TiIrO4 (Pmn21), neutral Ir-on-Ti antisite, 48-atom cell by r2SCAN -> density of states within about 0.4 eV of the Fermi level 0.320 states/eV per atom